monoclinic CaP2O6 (C2/m, No. 12) / HSE06 / formation enthalpy: -2.42 eV/atom [expt.: CaP2O6 (amorphous): formation enthalpy -587 kcal/mol (298 K)]
Sc3AuZn3Si2 (P-62m) / PET-MAD-S 1.6 (machine-learned potential) / formation enthalpy: -0.72 eV/atom
trigonal TiW3S5Te3 (P3m1, No. 156) / HSE06+D3(BJ) / formation enthalpy: -0.75 eV/atom
rhombohedral AuAlF6 (R-3, No. 148) / HSE06 / formation enthalpy: -2.04 eV/atom
tetragonal ZrIr2Ni (P4/mmm, No. 123) / LDA (remark: doubtful: it includes the strain energy of another functional's geometry) / formation enthalpy: -0.62 eV/atom
rhombohedral InZn2 (R-3m, No. 166) / OFR2 / formation enthalpy: 0.16 eV/atom
tetragonal AgLiIn2Se4 (I-4, No. 82) / r2SCAN / formation enthalpy: -0.79 eV/atom
tetragonal Ba4HfGe3O12 (P4/mmm, No. 123) / r2SCAN / formation enthalpy: -2.67 eV/atom
tetragonal Ti2ZrVGe2 (P-4m2, No. 115) / LDA / formation enthalpy: -0.54 eV/atom
monoclinic Sn2HgO2Cl2 (C2/m, No. 12) / LDA (remark: doubtful: it includes the strain energy of another functional's geometry) / formation enthalpy: -1.19 eV/atom
orthorhombic ordered Na0.8K0.2I (Immm, No. 71) / PET-OMat-S (machine-learned potential) / formation enthalpy: -1.41 eV/atom
trigonal ZrNiAgAl (P-3m1, No. 164) / BEEF-vdW / formation enthalpy: -0.32 eV/atom
monoclinic CuCo3Pt2 (P2/m, No. 10) / r2SCAN / formation enthalpy: -0.05 eV/atom
Ca3La2 (R-3m) / LDA (remark: doubtful: it includes the strain energy of another functional's geometry) / formation enthalpy: 0.08 eV/atom
InGaPSb (R3m) / MS2 (remark: doubtful: it includes the strain energy of another functional's geometry) / formation enthalpy: -0.11 eV/atom
orthorhombic Zr2Fe (Cmcm, No. 63) / PBEsol / formation enthalpy: -0.11 eV/atom
Ra2LaBiO6 (C2/m) / PBEsol / formation enthalpy: -2.39 eV/atom
orthorhombic Ba3GeS3O2 (Cmm2, No. 35) / r2SCAN / formation enthalpy: -2.14 eV/atom
orthorhombic CaAgZn2Al (Imm2, No. 44) / LDA / formation enthalpy: -0.27 eV/atom
tetragonal B4P2AsSb (P-4m2, No. 115) / HSE06 / formation enthalpy: -0.11 eV/atom
TlSnSe3 (P-31m) / r2SCAN+D3(BJ) / formation enthalpy: -0.24 eV/atom
trigonal Ta4V2C3 (P3m1, No. 156) / LDA / formation enthalpy: -0.56 eV/atom
Li2ThSnSe4 (P2/m) / SCAN (remark: doubtful: it includes the strain energy of another functional's geometry) / formation enthalpy: -1.33 eV/atom
tetragonal YAl3N4 (I-42m, No. 121) / r2SCAN+rVV10 / formation enthalpy: -1.53 eV/atom